Computed values

| Formula | Symmetry | Theory | Shear modulus [GPa] | Young modulus [GPa] |
|---|---|---|---|---|
| Al2Sb2Se3Sr4 | R-3m | r²SCAN | 30 | 74 |